Calculated properties

Ga$_2$AlAs$_3$ in Imm2, (001) in-plane biaxial strain of -2% / GFN1-xTB (tight binding) / lowest optical phonon frequency at Γ (imaginary shown as negative): 56.67 1/cm
ScBN2 in Cm / GGA-PBE / lattice parameter a: 13.66 Å / cell length b: 2.688 Å / lattice constant c: 7.053 Å / volumetric mass density: 3.339 g/cm^3 / mean nearest-neighbour distance: 1.709 Å / β angle of the conventional unit cell: 105.1 deg
NdRh₃C in #221, -1.5% biaxial strain in the (001) plane / revPBE (remark: doubtful) / DOS within ~0.2 eV of E$_F$: 0.182 states/eV per atom
Sn$_2$GeSiO$_8$ in Pm / HSE / theoretical bandgap energy: 3.49 eV
zirconium titanate in P2$_1$, +1.5% [010] uniaxial strain / PET-OMat-S (machine-learned potential) / energy relative to the unstrained structure: 1.629 meV per atom / σ$_{uniaxial}$ (tensile > 0): 3.308 GPa
ZrPdSe$_4$ in P2/m, lattice fixed to that of ZrPdTe$_4$ / WC / theoretical bandgap energy: 0.00 eV
diamond-structure lead in Fd$\bar{3}$m / DFT-LDA / bulk modulus B$_0$: 35 GPa [lab value: Pb (Fm-3m): bulk modulus = 41 GPa (approximate value)]
CsCl-type CdLa in Pm$\bar{3}$m / GGA-PBEsol (remark: without LO-TO splitting) / ω$_{max}$(Γ): 103 1/cm